Simulation summary

According to DFT-PBEsol, ordered Zr0.5Ti1.5N (Amm2, No. 38) has a volume of 13.0 Å³ per atom.